DFT results

InCuPt₂ (Cmmm); rev-vdW-DF2; average DOS within approximately ±0.2 eV of the Fermi level 0.328 states/eV per atom; ⟨vF⟩ 7.513 10⁵ m/s
CdYLa₂ (P4/mmm); SCAN+rVV10 (remark: doubtful); average DOS within approximately ±0.2 eV of the Fermi level 1.294 states/eV per atom
In₂Zr₃Lu (P-3m1), in the HfZr₃In₂ lattice; PBEsol; average DOS within approximately ±0.2 eV of the Fermi level 0.940 states/eV per atom
InAlSn2 (P4/mmm); BEEF-vdW; average DOS within approximately ±0.2 eV of the Fermi level 0.464 states/eV per atom; ⟨vF⟩ 10.70 10⁵ m/s
RhRuBaP₂ (I-4m2); AM05; average DOS within approximately ±0.2 eV of the Fermi level 0.385 states/eV per atom
NiAs-type ScTe (P63/mmc), -1% uniaxial strain along [1-100]; LAK; average DOS within approximately ±0.2 eV of the Fermi level 0.749 states/eV per atom; ⟨vF⟩ 3.166 10⁵ m/s
NiAs-type NbS (P63/mmc); AM05+SOC; average DOS within approximately ±0.2 eV of the Fermi level 0.665 states/eV per atom; ⟨vF⟩ 5.323 10⁵ m/s
Ga₄N₂PAs (Pm); PBEsol; average DOS within approximately ±0.2 eV of the Fermi level 0.112 states/eV per atom
AlZr₂Hf (I4/mmm); HISS+SOC; average DOS within approximately ±0.2 eV of the Fermi level 0.655 states/eV per atom; ⟨vF⟩ 3.985 10⁵ m/s
In₂CuSnAu₂ (P-4m2); WC; average DOS within approximately ±0.2 eV of the Fermi level 0.374 states/eV per atom
AgPtY₂ (Fm-3m); r2SCAN; average DOS within approximately ±0.2 eV of the Fermi level 0.609 states/eV per atom; ⟨vF⟩ 5.747 10⁵ m/s; orientationally averaged unscreened plasma frequency 5.258 eV; bulk resistivity × MFP, directional mean 11.32 10⁻¹⁶ Ω m²
Ga₃B₂NAs₄ (R3m); r2SCAN; average DOS within approximately ±0.2 eV of the Fermi level 0.053 states/eV per atom
Zn₃Zr₂Nb (P4/mmm); HISS; average DOS within approximately ±0.2 eV of the Fermi level 0.272 states/eV per atom
Hf₄O (Pm-3m); LDA; average DOS within approximately ±0.2 eV of the Fermi level 0.682 states/eV per atom
AlGa₂AsSb₂ (I-4m2), uniaxial strain ∥ [110]: -3%; LDA; average DOS within approximately ±0.2 eV of the Fermi level 0.365 states/eV per atom; E(ε) − E(0) 6.491 meV per atom; uniaxial stress (tension positive) -3.398 GPa
MoGeSi (P4/mmm); HISS+SOC; average DOS within approximately ±0.2 eV of the Fermi level 0.049 states/eV per atom
TiTeH2 (R-3m), on the lattice of HfTeH2; TM; average DOS within approximately ±0.2 eV of the Fermi level 0.178 states/eV per atom
Ca3Mg2Al (P4/mmm); HSE06; average DOS within approximately ±0.2 eV of the Fermi level 0.558 states/eV per atom
InZrSc₂ (P4/mmm), +2% (001) biaxial strain; r2SCAN; average DOS within approximately ±0.2 eV of the Fermi level 0.876 states/eV per atom; ⟨vF⟩ 3.405 10⁵ m/s; E(ε) − E(0) 3.611 meV per atom; average in-plane normal stress (+ tensile, − compressive) 1.240 GPa
PtRh₃Mo₄ (Cmm2); HSE06; average DOS within approximately ±0.2 eV of the Fermi level 0.449 states/eV per atom
SnNaH (Ama2); PBEsol; average DOS within approximately ±0.2 eV of the Fermi level 0.053 states/eV per atom; Voigt–Reuss–Hill shear modulus 10.16 GPa; E_VRH 26.18 GPa; Poisson's ratio νH in the Hill approximation 0.289; longitudinal wave speed cL in a polycrystal 3.019 km s⁻¹; transverse elastic wave velocity in the polycrystal 1.645 km s⁻¹
NbY₃N₄ (Cmmm); PBEsol; average DOS within approximately ±0.2 eV of the Fermi level 0.241 states/eV per atom
AlCaSi (Imma); SG4; average DOS within approximately ±0.2 eV of the Fermi level 0.376 states/eV per atom
Al₅Ag (P2/m); MS-PBEl; average DOS within approximately ±0.2 eV of the Fermi level 0.358 states/eV per atom